Simulation summary

| Crystal | Space group | Theory | Debye temperature from elastic wave velocities [K] |
|---|---|---|---|
| ordered InP0.2As0.8 | Cm | PET-OMat-S+D3(BJ) (machine-learned potential) | 242.2 |
| barium aluminum niobium oxide (Ba2AlNbO6) | Fm-3m | GGA-PBE | 540.9 |